Relaxed structures from a DFT study of Be on Al's site next to a vacancy of As in AlAs (F-43m)

They can include metastable forms, forms that only their symmetry keeps from distorting, and reference structures, such as a clean host or a free molecule. Many lattices were held, and may come from another functional. Learned potentials proposed many of the starting structures, and made any amorphous part.

A supercell with the defect (107 Al, 107 As and 1 Be atoms), relaxed in r2SCAN:
215
Lattice="0 0 17.0359 0 17.0361 0 -17.0361 0 0" pbc="T T T"
Al -14.236 2.781 0.008
Al -11.376 5.663 0
Al -14.202 8.51 -0.001
Al -17.03 11.358 0.006
Al -11.357 11.357 0.002
Al -5.663 11.376 0
Al -14.203 14.203 -0.001
Al -8.51 14.202 -0.001
Al -2.781 14.236 0.008
Al -11.358 17.03 0.006
Be -16.715 16.715 0.321
As -4.167 1.417 1.334
As -1.417 4.167 1.334
As -15.671 1.329 1.365
As -9.936 1.418 1.418
As -12.807 4.234 1.406
As -7.088 4.248 1.408
As -15.624 7.087 1.412
As -9.94 7.088 1.411
As -4.248 7.088 1.408
As -12.776 9.929 1.418
As -7.088 9.94 1.411
As -1.418 9.936 1.418
As -15.608 12.772 1.428
As -9.929 12.776 1.418
As -4.234 12.807 1.406
As -12.772 15.608 1.428
As -7.087 15.624 1.413
As -1.329 15.671 1.365
Al -14.203 0.001 2.833
Al -8.51 0.001 2.834
Al -17.028 2.781 2.8
Al -11.367 2.834 2.831
Al -5.624 2.83 2.784
Al -2.83 5.624 2.784
Al -14.203 5.666 2.833
Al -8.514 5.67 2.832
Al -11.356 8.509 2.838
Al -5.669 8.514 2.832
Al -0.001 8.51 2.834
Al -14.193 11.35 2.843
Al -8.509 11.356 2.838
Al -2.834 11.367 2.831
Al -11.35 14.194 2.843
Al -5.666 14.203 2.833
Al -0.001 14.203 2.833
Al -2.781 17.028 2.8
As -7.067 1.424 4.225
As -15.63 4.234 4.229
As -4.248 4.248 4.242
As -9.943 4.254 4.249
As -7.097 7.097 4.25
As -1.424 7.067 4.225
As -4.254 9.943 4.249
As -4.233 15.63 4.229
As -12.78 1.416 4.256
As -1.415 1.415 4.26
As -12.781 7.086 4.255
As -15.618 9.929 4.26
As -9.936 9.936 4.256
As -12.773 12.773 4.263
As -7.086 12.781 4.255
As -1.415 12.78 4.256
As -15.608 15.609 4.264
As -9.929 15.618 4.26
Al -5.662 0 5.66
Al -14.205 2.834 5.668
Al -8.509 2.834 5.659
Al -2.833 2.833 5.673
Al -11.359 5.672 5.677
Al -5.674 5.674 5.663
Al 0 5.663 5.66
Al -14.198 8.509 5.68
Al -8.516 8.516 5.675
Al -2.834 8.509 5.659
Al -17.034 11.357 5.679
Al -11.354 11.354 5.682
Al -5.672 11.359 5.677
Al -14.194 14.194 5.686
Al -8.509 14.198 5.68
Al -2.834 14.205 5.669
Al -17.03 17.03 5.678
Al -11.357 17.034 5.679
As -15.618 1.418 7.1
As -9.935 1.422 7.1
As -4.257 1.42 7.095
As -12.787 4.254 7.093
As -7.1 4.259 7.085
As -1.42 4.257 7.094
As -15.625 7.088 7.096
As -9.941 7.1 7.095
As -4.259 7.101 7.086
As -12.78 9.936 7.1
As -7.1 9.941 7.095
As -1.422 9.936 7.1
As -15.618 12.776 7.107
As -9.936 12.78 7.1
As -4.254 12.787 7.093
As -12.776 15.618 7.107
As -7.088 15.625 7.096
As -1.418 15.618 7.1
Al -14.202 0.001 8.526
Al -8.513 0.002 8.523
Al -2.834 0.006 8.518
Al -11.377 2.834 8.527
Al -5.684 2.84 8.508
Al -0.006 2.834 8.518
Al -14.204 5.67 8.522
Al -8.524 5.677 8.512
Al -2.84 5.684 8.508
Al -11.361 8.517 8.52
Al -5.677 8.524 8.512
Al -0.002 8.514 8.522
Al -14.198 11.356 8.527
Al -8.516 11.361 8.52
Al -2.834 11.377 8.527
Al -11.356 14.198 8.527
Al -5.669 14.205 8.522
Al -0.001 14.203 8.526
As -7.091 1.422 9.945
As -1.422 1.422 9.944
As -15.627 4.248 9.948
As -9.95 4.26 9.935
As -4.273 4.273 9.919
As -12.786 7.097 9.939
As -7.107 7.107 9.929
As -1.422 7.091 9.945
As -15.625 9.94 9.948
As -9.941 9.941 9.936
As -4.259 9.951 9.935
As -12.781 12.781 9.95
As -7.097 12.787 9.939
As -15.624 15.624 9.949
As -9.94 15.625 9.948
As -4.248 15.628 9.948
As -12.811 1.424 9.969
As -1.424 12.811 9.969
Al -2.859 2.859 11.335
Al -5.689 5.689 11.347
Al -11.375 0 11.373
Al -5.666 0.004 11.37
Al -0.004 0.004 11.376
Al -14.252 2.83 11.412
Al -8.528 2.84 11.352
Al -11.373 5.674 11.362
Al -0.003 5.666 11.37
Al -14.204 8.514 11.366
Al -8.524 8.524 11.359
Al -2.84 8.528 11.352
Al -11.359 11.359 11.364
Al -5.674 11.374 11.362
Al 0 11.376 11.373
Al -14.203 14.203 11.37
Al -8.514 14.205 11.366
Al -2.83 14.252 11.412
As -9.941 1.42 12.779
As -4.252 1.454 12.784
As -12.793 4.248 12.788
As -7.117 4.273 12.763
As -1.454 4.252 12.784
As -15.628 7.088 12.788
As -9.95 7.101 12.776
As -4.273 7.117 12.763
As -12.787 9.943 12.782
As -1.42 9.942 12.779
As -7.101 9.951 12.777
As -15.63 12.807 12.802
As -9.943 12.787 12.782
As -4.248 12.794 12.788
As -12.807 15.63 12.802
As -7.088 15.628 12.788
As -15.701 1.417 12.868
As -1.417 15.702 12.869
Al -8.518 0.006 14.202
Al -11.363 2.833 14.203
Al -5.701 2.859 14.177
Al -14.252 5.624 14.206
Al -8.528 5.684 14.196
Al -2.859 5.701 14.177
Al -11.377 8.509 14.202
Al -5.684 8.528 14.196
Al -0.006 8.518 14.202
Al -14.205 11.368 14.202
Al -8.509 11.377 14.202
Al -2.833 11.363 14.203
Al -11.367 14.205 14.202
Al -5.624 14.252 14.206
Al -2.741 0.233 14.297
Al -0.232 2.742 14.295
Al -17.028 14.236 14.255
Al -14.236 17.028 14.255
As -12.775 1.414 15.622
As -7.091 1.422 15.614
As -15.701 4.168 15.619
As -9.941 4.257 15.616
As -4.251 4.251 15.582
As -12.811 7.067 15.612
As -7.091 7.091 15.614
As -1.422 7.092 15.614
As -15.618 9.936 15.618
As -9.935 9.936 15.614
As -4.257 9.941 15.616
As -12.779 12.78 15.62
As -7.067 12.811 15.612
As -1.415 12.776 15.621
As -9.936 15.618 15.618
As -4.168 15.702 15.619
As -15.671 15.671 15.706
Al -2.74 2.739 16.802
Al -5.66 0.004 17.032
Al -8.518 2.834 17.03
Al -5.666 5.666 17.032
Al -0.005 5.66 17.032
Al -8.513 8.513 17.034
Al -2.834 8.518 17.03
